{"formula": "AgLiCdSiS4", "sg": "I-4", "xc": "r2SCAN meta-GGA", "reciprocal of the direction-averaged inverse hole effective mass [m_0]": 1.150}
{"formula": "CClN", "sg": "Pmmn", "case": "fixed CBrN cell", "xc": "HLE17", "remark": "doubtful", "reciprocal of the direction-averaged inverse hole effective mass [m_0]": 5.334}
{"formula": "PbSnHgSe3", "sg": "P21/m", "xc": "DFT (PBEsol)", "reciprocal of the direction-averaged inverse hole effective mass [m_0]": 0.412}
{"formula": "NaAlSiS4", "sg": "I-4", "xc": "rSCAN", "remark": "doubtful", "reciprocal of the direction-averaged inverse hole effective mass [m_0]": 1.721}
{"formula": "AlB3N4", "sg": "Amm2", "xc": "DFT (PBEsol)", "remark": "doubtful", "reciprocal of the direction-averaged inverse hole effective mass [m_0]": 1.478}
{"formula": "C12H10Cl2ZnN2O4", "sg": "P-1", "case": "uniaxially strained by -3% along [100]", "xc": "rVV10", "remark": "doubtful", "reciprocal of the direction-averaged inverse hole effective mass [m_0]": 1.308}
{"formula": "Al6TeSe2S3", "sg": "P3m1", "xc": "r2SCAN+D4", "reciprocal of the direction-averaged inverse hole effective mass [m_0]": 0.307}
{"formula": "Sr2MnWO6", "sg": "P21/c", "case": "+2.4% biaxial strain in the (100) plane", "xc": "DFT (PBEsol)", "remark": "not the ground state; doubtful: the gap is so narrow that the bands may be inverted", "reciprocal of the direction-averaged inverse hole effective mass [m_0]": 0.745}
{"formula": "HfSSe", "sg": "C2/m", "case": "at 3 GPa", "xc": "r2SCAN+D3(BJ)", "reciprocal of the direction-averaged inverse hole effective mass [m_0]": 0.462}
{"formula": "Ca4N2BrI", "sg": "R-3m", "xc": "DFT (PBEsol)", "reciprocal of the direction-averaged inverse hole effective mass [m_0]": 0.593, "Hill shear modulus [GPa]": 37.67, "VRH-averaged elastic modulus E [GPa]": 92.97, "elastic stiffness constant C11 [GPa]": 123.3, "elastic stiffness constant C12 [GPa]": 36.62}
{"formula": "BaSrCa2P2O", "sg": "I4mm", "xc": "PBEsol+D3", "reciprocal of the direction-averaged inverse hole effective mass [m_0]": 0.267}
{"formula": "KTaO3", "sg": "Pm-3m", "xc": "DFT-LDA", "remark": "doubtful", "reciprocal of the direction-averaged inverse hole effective mass [m_0]": 1.398}